PBE run on Ti-Cu compound TiCu3 [Pmmn] finished: net spin moment = 0.00 Bohr magnetons per atom
r2SCAN+U+rVV10 run on FeCrBr4 (iron chromium bromide) [P2/c] finished: net spin moment = 0.00 Bohr magnetons per atom
r2SCAN+D4 run on HfNI [R-3m] finished: net spin moment = 0.00 Bohr magnetons per atom
r2SCAN run on BaLaRh4Si4 (barium lanthanum rhodium silicide) [Cmmm] finished: net spin moment = 0.00 Bohr magnetons per atom
r2SCAN run on Gd-Mg-Ru compound Gd3MgRu2 [P4/mmm] finished: net spin moment = 3.60 Bohr magnetons per atom
r2SCAN run on Y-Cu-Sn compound YCuSn [P63mc] finished: net spin moment = 0.00 Bohr magnetons per atom
r2SCAN run on Li-Ag-Al compound LiAg2Al [Fm-3m] finished: net spin moment = 0.00 Bohr magnetons per atom
r2SCAN run on Li2CuO3 (lithium copper oxide) [P3112] finished: net spin moment = 0.17 Bohr magnetons per atom
r2SCAN+U run on LiMnO(PO4) [P-1] finished: net spin moment = 0.00 Bohr magnetons per atom
r2SCAN run on ThSbTe [P4/nmm] finished: net spin moment = 0.00 Bohr magnetons per atom
r2SCAN run on CeNi5 [P6/mmm] finished: net spin moment = 0.19 Bohr magnetons per atom
r2SCAN+rVV10 run on Ra2TiTcO6 (radium titanium technetium oxide) [Amm2] finished: net spin moment = 0.00 Bohr magnetons per atom
r2SCAN run on Li2CuGaAs2 (lithium copper gallium arsenide) [I-42d] finished: net spin moment = 0.00 Bohr magnetons per atom
r2SCAN+rVV10 run on Al3BO6 [Pnma] finished: net spin moment = 0.00 Bohr magnetons per atom
r2SCAN run on CsCrF3 (cesium chromium fluoride) [P3121] finished: net spin moment = 0.80 Bohr magnetons per atom
r2SCAN run on MnP-type nickel monosilicide finished: net spin moment = 0.00 Bohr magnetons per atom
vdW-DF3-opt2 run on potassium lanthanum tetrafluoride [R-3m] finished: net spin moment = 0.00 Bohr magnetons per atom
r2SCAN+U run on Na2Ni3RuO8 (sodium nickel ruthenium oxide) [C2/m] (remark: the magnetic order is undecided) finished: net spin moment = 0.37 Bohr magnetons per atom
r2SCAN+rVV10 run on Mg8O8S3 [P-4] finished: net spin moment = 0.00 Bohr magnetons per atom
r2SCAN+rVV10 run on Tl2AuPSe4 [P21/m] finished: net spin moment = 0.00 Bohr magnetons per atom
r2SCAN run on YNO4 [I41/amd] finished: net spin moment = 0.00 Bohr magnetons per atom
r2SCAN+rVV10 run on CuAlSnSe4 (copper aluminum tin selenide) [I-4] finished: net spin moment = 0.00 Bohr magnetons per atom
r2SCAN run on RbLi2ScF6 (rubidium lithium scandium fluoride) [R-3c] finished: net spin moment = 0.00 Bohr magnetons per atom
PBE run on PbPdF6 (lead palladium fluoride) [R-3] finished: net spin moment = 0.00 Bohr magnetons per atom